Computed values

harmonic transition-state theory on rev-vdW-DF2 gives splitting of RuCl2(CO)2* into RuCl2(CO)* and CO* on the (0001) face of ruthenium with preadsorbed chlorine at 5.9 × 10¹⁴ cm⁻² (surface cell area 1.02 nm²) (remark: this method missed its lab check on clean surfaces' barriers; the barrier may be too high, as the path starts above the reactants' lowest state; the saddle has no imaginary mode on a rigid slab; the barrier may be too low, as DFT didn't follow the whole path; an earlier saddle may be higher) a log10(k1/s⁻¹), forward step, T = 200 °C of 0.8, a log10(k1/s⁻¹), forward step, T = 300 °C of 2.8 and a log10(k1/s⁻¹), forward step, T = 400 °C of 4.3.
harmonic transition-state theory on r2SCAN+rVV10//rev-vdW-DF2 predicts that splitting of CHCHCCH* into co-products C2H2* and CHC* on the (110) face of molybdenum (remark: the same calculation in rev-vdW-DF2 missed its lab check on barriers) has a log10(k1/s⁻¹), forward step, T = 200 °C of 9.0, a log10(k1/s⁻¹), forward step, T = 300 °C of 9.7, a log10(k1/s⁻¹), forward step, T = 400 °C of 10.2 and a log10 of the reverse reaction rate per site in s⁻¹ at unit coverages and 300 °C of -0.2.
harmonic transition-state theory on rev-vdW-DF2 predicts that the reaction CHCHC* → CCHC* + H* on Si-terminated TiSi(210) (axes b < c < a) (remark: this method missed its lab check on barriers) has a log10(k1/s⁻¹), forward step, T = 200 °C of 2.7, a log10(k1/s⁻¹), forward step, T = 300 °C of 4.6, a log10(k1/s⁻¹), forward step, T = 400 °C of 5.9 and a log10 of the reverse reaction rate per site in s⁻¹ at unit coverages and 300 °C of 7.7.
harmonic transition-state theory on RPBE//rev-vdW-DF2 gives the reaction TiF4* + AlI2* → AlFI2* + TiF3* on the Al-terminated Al3Ti(110) surface a log10 of the forward rate coefficient in s⁻¹ per surface site at 200 °C, for unit coverages of the reactants of 5.9, a log10 of the forward rate coefficient in s⁻¹ per surface site at 300 °C, for unit coverages of the reactants of 7.2, a log10 of the forward rate coefficient in s⁻¹ per surface site at 400 °C, for unit coverages of the reactants of 8.1 and a log10 of the reverse reaction rate per site in s⁻¹ at unit coverages and 300 °C of 10.9.
harmonic transition-state theory on RPBE//rev-vdW-DF2 gives the elementary step SiFI3* → SiI3* + F* on the Si-terminated (011) surface of IrSi (axes b < a < c) (remark: the path may rise further; only an estimate, as no saddle converged; the reactant is unbound in this method, so this means little) a log10(k1/s⁻¹), forward step, T = 200 °C of 8.4, a log10(k1/s⁻¹), forward step, T = 300 °C of 9.2 and a log10(k1/s⁻¹), forward step, T = 400 °C of 9.8.
harmonic transition-state theory on RPBE//rev-vdW-DF2 gives the reaction cyclo[C(CHCH)CCCHCH]* → cyclo[C(CH)CCCHCH]* + CH* on Si-terminated NiSi2(111) (remark: the surface itself rearranges) a log10(k1/s⁻¹), forward step, T = 200 °C of -9.1, a log10(k1/s⁻¹), forward step, T = 300 °C of -5.4, a log10(k1/s⁻¹), forward step, T = 400 °C of -2.8 and a log10 of the reverse reaction rate per site in s⁻¹ at unit coverages and 300 °C of 8.3.
harmonic transition-state theory on rev-vdW-DF2 predicts that splitting of CH2C(O)O* into co-products CH2* and CO2* on the (111) face of nickel (remark: this method missed its lab check on barriers) has a log10(k1/s⁻¹), forward step, T = 200 °C of 7.4, a log10(k1/s⁻¹), forward step, T = 300 °C of 8.5, a log10(k1/s⁻¹), forward step, T = 400 °C of 9.2 and a log10 of the reverse reaction rate per site in s⁻¹ at unit coverages and 300 °C of 5.8.
harmonic transition-state theory on rev-vdW-DF2 gives the reaction (Cp)* → CHCHCHCHCH* on Si-terminated hexagonal MoSi2(10-11) (remark: this method missed its lab check on barriers) a log10(k1/s⁻¹), forward step, T = 200 °C of 1.5, a log10(k1/s⁻¹), forward step, T = 300 °C of 3.3, a log10(k1/s⁻¹), forward step, T = 400 °C of 4.6 and a log10(k_rev/s⁻¹) at 300 °C of -0.8.